Task: estimate the phonons alone in PBEsol, with the spins held in order, at 300 K result for YFe3 (space group R-3m) (remark: relaxed again to a volume 10% smaller than its try's).
Answer: phonon-limited electron MFP at 300 K 3.2 nm and phonon-limited electrical resistivity at 300 K 51.57 uOhm cm

Q: What does phonons alone in PBEsol, with the spins held in order, at 300 K give for Fe3Zn10 (space group Fmm2)?
A: The phonon-limited electron MFP at 300 K is 5.8 nm and the phonon-limited electrical resistivity at 300 K is 48.70 uOhm cm.

Q: What does phonons alone in PBEsol, with the spins held in order, at 300 K give for Co₃Ga (space group P6₃/mmc)?
A: The phonon-limited electron MFP at 300 K is 18.9 nm and the phonon-limited electrical resistivity at 300 K is 12.19 uOhm cm.

Q: What does phonons alone in PBEsol, with the spins held in order, at 300 K give for Cu3Au-type MnPt₃?
A: The phonon-limited electron MFP at 300 K is 14.0 nm and the phonon-limited electrical resistivity at 300 K is 7.65 uOhm cm.

Q: What does phonons alone in PBEsol, with the spins held in order, at 300 K give for ScFe₁₀Si₂ (space group Immm)?
A: The phonon-limited electron MFP at 300 K is 3.7 nm and the phonon-limited electrical resistivity at 300 K is 53.95 uOhm cm.

Task: estimate the phonons alone in PBEsol, with the spins held in order, at 300 K result for D023 MnPd3 (space group I4/mmm).
Answer: phonon-limited electron MFP at 300 K 11.5 nm and phonon-limited electrical resistivity at 300 K 16.81 uOhm cm

Q: What does phonons alone in PBEsol, with the spins held in order, at 300 K give for Fe₃Pd₈ (space group C2/m)?
A: The phonon-limited electron MFP at 300 K is 56.0 nm and the phonon-limited electrical resistivity at 300 K is 4.22 uOhm cm.

Q: What does phonons alone in PBEsol, with the spins held in order, at 300 K give for Ni₅Ir (space group C2/m)?
A: The phonon-limited electron MFP at 300 K is 8.7 nm and the phonon-limited electrical resistivity at 300 K is 14.24 uOhm cm.

Q: What does phonons alone in PBEsol, with the spins held in order, at 300 K give for Fe₈Co₂Ga (space group C2/m)?
A: The phonon-limited electron MFP at 300 K is 15.4 nm and the phonon-limited electrical resistivity at 300 K is 12.39 uOhm cm.

Task: estimate the phonons alone in PBEsol, with the spins held in order, at 300 K result for Fe₄Co (space group I4/mmm).
Answer: phonon-limited electron MFP at 300 K 18.1 nm and phonon-limited electrical resistivity at 300 K 7.11 uOhm cm
Experiment gives Fe0.8Co0.2 (alloy, Im-3m) a resistivity of 19.34 μΩ cm (303 K).

Task: estimate the phonons alone in PBEsol, with the spins held in order, at 300 K result for MnPd6Sb (space group P4/mmm).
Answer: phonon-limited electron MFP at 300 K 8.6 nm and phonon-limited electrical resistivity at 300 K 29.26 uOhm cm

Task: estimate the phonons alone in PBEsol, with the spins held in order, at 300 K result for LuMn3B2 (space group P6/mmm).
Answer: phonon-limited electron MFP at 300 K 5.7 nm and phonon-limited electrical resistivity at 300 K 31.04 uOhm cm